DFT results

## inward diffusion of C at the Si-terminated NiSi2(111) surface, 2.0 C atoms/nm², from its most stable site up to 2.58 Å deep to that 2.58 to 5.16 Å deep
r²SCAN+rVV10 on rescaled rev-vdW-DF2 geometries results
remark: not checked against measurements
zero-point-exclusive overall barrier height: 1.13 eV

## (0001) surface of β-Si₃N₄ covered by 6.0 NH₂ and 6.0 NH per nm², reaction N-H* + SiH3(NSi2H6) → N-SiH2(NSi2H6)* + H2 (first ligand exchange), 1.50 nm² cell
ωB97M-V//r²SCAN+rVV10 results
remark: r2SCAN+rVV10 missed its lab check on barriers; includes a rearrangement after desorption
overall barrier height, largest energy difference between any state and a later, higher one, counting desorption: 1.46 eV